Crystal, Theory, Shortest bond from adsorbate C to surface Hf [Å], Shortest bond from adsorbate N to surface Hf [Å], C-H bond length within the adsorbate [Å], Longest C-C bond length within the adsorbate [Å], C-N bond length within the adsorbate [Å], N-H bond length within the adsorbate [Å]
CH2C(CH2)NH adsorbed on the Hf/N-terminated HfN(100) surface, rev-vdW-DF2, 2.38, 2.28, 1.10, 1.46, 1.37, 1.03